Simulation summary

Within r2SCAN meta-GGA, Y3Zn2Ga [P-3m1, #164] is found to have an E_form of -0.51 eV per atom.

PdNi6Sn4 [P3m1, #156] was studied in MACE-MPA-0 (machine-learned potential), where its E_form equals -0.18 eV per atom.

Within r²SCAN+D3(BJ), CaCu2Se2 [P-3m1, #164] (remark: doubtful: it includes the strain energy of another functional's geometry) is found to have an E_form of -0.98 eV per atom.

InAlB2As4 [I-42m, #121] was studied in HSE06 hybrid DFT, where its E_form equals -0.02 eV per atom.

Sc4CoAg2Ga [R-3m, #166] was studied in GGA-PBEsol, where its E_form equals -0.39 eV per atom.

K2LiMoO3F3 [R3] was studied in r2SCAN meta-GGA, where its E_form equals -2.68 eV per atom.

NbNi5 [C2/m, #12] was studied in r2SCAN meta-GGA, where its E_form equals -0.16 eV per atom.

RaAgSH [P4/nmm, #129] was studied in rSCAN, where its E_form equals -0.85 eV per atom.

VWO4 [Pmc21] was studied in GGA-PBEsol, where its E_form equals -2.12 eV per atom.

Within WC, CoPt3 [P4/mmm, #123] is found to have an E_form of -0.06 eV per atom.

Within r2SCAN meta-GGA, Rh7Zn [Fm-3m, #225] is found to have an E_form of -0.09 eV per atom.

Within SevenNet-l3i5 (machine-learned potential), Ga2Y3N5 [C2/m] is found to have an E_form of -0.96 eV per atom.

Ir2Pb [Pnma, #62] was studied in DFT-LDA, where its E_form equals 0.50 eV per atom.

Within GGA-PBEsol, BaLaKS3 [Cmcm, #63] (remark: doubtful: the cell's symmetry or starting geometry may have kept it from a lower structure) is found to have an E_form of -1.73 eV per atom.

TiNbO4 [C2/m] was studied in HSE06 hybrid DFT (remark: doubtful: it includes the strain energy of another functional's geometry), where its E_form equals -2.93 eV per atom.

RuNiCu3Al5 [P4mm] was studied in DFT-LDA (remark: doubtful: it includes the strain energy of another functional's geometry), where its E_form equals -0.44 eV per atom.

K2NbVS4 [P-6m2] was studied in r2SCAN meta-GGA, where its E_form equals -1.30 eV per atom.

Within r2SCAN meta-GGA, Pb4SSe2Te [R3m, #160] is found to have an E_form of -0.63 eV per atom.

wolframite-type GaTaO4 [P2/c] was studied in LAK, where its E_form equals -2.82 eV per atom.

Within SevenNet-0 (machine-learned potential), PdNO2F6 [Cmmm, #65] (remark: doubtful: it includes the strain energy of another functional's geometry) is found to have an E_form of -0.83 eV per atom.

Within rVV10, Te4As3PO2 [Cm] is found to have an E_form of -0.25 eV per atom.

Within GGA-PBEsol, KNa2AgO2 [I4/mmm] is found to have an E_form of -1.01 eV per atom.

Within GGA-PBEsol, YbPd3B2 [P6/mmm] (remark: doubtful: two programs disagree under PBEsol) is found to have an E_form of -0.51 eV per atom.

KTi2F7 [Cmmm, #65] was studied in r²SCAN+rVV10 (remark: doubtful: it includes the strain energy of another functional's geometry), where its E_form equals -3.60 eV per atom.

Within SCAN+rVV10, SrAg4Ge3 [P4/mmm, #123] (remark: doubtful: it includes the strain energy of another functional's geometry) is found to have an E_form of -0.19 eV per atom.

A sheet of Bi2Sb2STe5 was studied in r2SCAN meta-GGA (remark: doubtful: it includes the strain energy of another functional's geometry), where its E_form equals -0.19 eV per atom.

Within r2SCAN meta-GGA, Ba4PtPd [C2/m, #12] is found to have an E_form of -0.59 eV per atom.

Within vdW-DF2, TiW5Al2 [P-4m2, #115] is found to have an E_form of -0.13 eV per atom.

NbSb [P213] was studied in optB88-vdW (remark: doubtful: it includes the strain energy of another functional's geometry), where its E_form equals 0.02 eV per atom.

Within PET-MAD-S 1.6 (machine-learned potential), Cu2SnTe3 [Cmc2_1, #36] is found to have an E_form of -0.17 eV per atom. Experiment gives Cu2SnTe3 (phase not stated) a formation enthalpy of -0.205 eV/atom (298 K, EMF).

Within GGA-PBEsol, Ca3MgZn2N2Bi2 [Pm, #6] is found to have an E_form of -0.60 eV per atom.

ZnHg4Se2Te3 [C2/m, #12] was studied in OFR2 (remark: doubtful: it includes the strain energy of another functional's geometry), where its E_form equals -0.12 eV per atom.